Formula	Space group	Case	Functional	Result
SnHgSr	P6_3mc	-	r2SCAN+rVV10	shear modulus 28 GPa; Young's modulus 70 GPa
BaSb2Te4	Pnma	no spin	HSEsol	energy of formation -0.67 eV/atom
AlCo2Ti5C5	P4/mmm	-	GGA-PBEsol	largest atomic moment 0.48 μB; magnetisation 0.00 T; size of the spin polarisation at Fermi level 0.00 %; lead of parallel spins over the best other order -6 meV per magnetic atom
La4As3	I-43d	(111) surface plane	r2SCAN meta-GGA	surface energy 0.98 J/m2
PdNi3Co4	Amm2	-	r2SCAN meta-GGA	density 9.53 g/cm³; energy above competing phases 45 meV/atom; cohesive energy 4.60 eV/atom; states at Fermi level 0.57 per eV per atom
Ag2Cs2SiF12	C2/m	-	r2SCAN meta-GGA	density 4.04 g/cm³; energy above competing phases 11 meV/atom; cohesive energy 3.64 eV/atom
Ni2Pd6Te	C2/m	-	r2SCAN meta-GGA	calculated band gap 0.00 eV
Si3S4	I-4	-	r2SCAN+rVV10	density 2.31 g/cm³; energy above competing phases 40 meV/atom; cohesive energy 4.43 eV/atom
PtNi2CoFe2	P4/mmm	-	r2SCAN meta-GGA	net moment 1.62 μB/atom
Na2NiIn2O5	R3m	-	r2SCAN+U	net moment 0.00 μB/atom
NbFeCaSrO6	C2/c	-	r2SCAN meta-GGA	energy of formation -2.84 eV/atom
YBiCoO6	P-1	-	r2SCAN+U+rVV10	density 6.96 g/cm³; energy above competing phases 108 meV/atom